Calculated properties

Within r2SCAN+rVV10, initially clean Nb(110) after adsorption of 6.5 Br atoms per nm² (0.92 nm² surface cell) (remark: from a provisional projection) is found to have an average back-bond ICOHP to Nb before surface modification (bonds that stay intact, surface Nb that receives 1 added Br) of -2.13 eV and an ICOHP_avg,after of retained Nb–Nb back bonds for surface Nb coordinated by 1 added Br of -2.06 eV.